Simulation summary

Cr2Mn (C2/m) by r2SCAN meta-GGA => d_min(Cr–first shell) 2.403 Å, longest Cr bond length in the first coordination shell 2.435 Å